oxygen monovacancy in the near-interface region of nitrogen-incorporated SiO2 on the 4H-SiC polar faces, 4.6 Å into the amorphous SiO2 from interface 1, the Si face, (0001), of 4H-SiC against nitrided SiO2, at a site bonded to 2 Si by HSE06 (remark: one site in one model) → net spin polarization N↑ − N↓ in charge state -1 1 Bohr magnetons, minimum silicon–silicon separation across the vacancy in the -1 charge state 2.95 Å, largest atomic Hirshfeld spin population, on Si, charge state -1 0.35 Bohr magnetons